Cd4S3Te (Cm); N12; bulk modulus: 52 GPa
Sr4CuAu (P4/mmm); PBEsol; bulk modulus: 24 GPa
Sc2Pt2Ni2ZnIn (P-4m2); PBEsol; bulk modulus: 151 GPa
Ni5Sn (Cmmm); PET-OMat-S (machine-learned potential); bulk modulus: 176 GPa